Calculated properties

## Sc₂GaSn₃ (I4₁/amd)
PET-MAD-S 1.6 (machine-learned potential) results
remark: without LO-TO splitting
ω_max(Γ): 237 cm^-1

## Pt₃Au (R3̄m), neutral interstitial carbon atom, 36-atom cell, Pt-rich
HSE results
remark: doubtful: it includes the strain energy of another functional's geometry
E_f: 1.35 eV

## CoVO₄ (C2/m), tin-on-vanadium substitution, 1 in 6
r2SCAN+rVV10 results
remark: doubtful: the run may have ended in a false, metastable or unconverged electronic or spin state
total magnetic moment per cell: 5 Bohr magnetons
maximum local spin moment: 2.096 Bohr magnetons

## Mg₅Hf₃ (110) (P4/mmm), 8.8 Å film
WC results
remark: doubtful: it includes the strain energy of another functional's geometry
E_surf: 1.35 J/m2

## Hf₃ZrS₇Te (Pm), neutral interstitial hydrogen atom, 24-atom cell, from the pure elements
rVV10 results
E_f: 0.81 eV

## BaInTaO5 (C2/c), (110) surface, 11.0 Å film
r²SCAN results
CBM depth below vacuum: 2.34 eV

## Ti4FeZn (P4/mmm)
SevenNet-l3i5 (machine-learned potential) results
formation energy: -0.24 eV/atom

## Zr2WMoS8 (Pmm2)
GFN1-xTB (tight binding) results
N(E) within ~0.4 eV of EF: 0.516 states/eV per atom

## CaAl2S2Se2 (Cccm), neutral Se vacancy, 56-atom cell, from the pure elements
rev-vdW-DF2 results
remark: doubtful: it includes the strain energy of another functional's geometry
E_f: 3.26 eV

## IrRh₃, (111) thin film, about 11 Å thick, with Pt for the outermost Ir
HSE results
work function: 5.14 eV

## TiRh5 (Cmmm)
DFT-LDA results
remark: doubtful: it includes the strain energy of another functional's geometry
formation energy: -0.41 eV/atom

## CaCoSi (P4/nmm), rhodium-on-cobalt substitution, 1 in 8
r²SCAN results
substitutional energy: -1.07 eV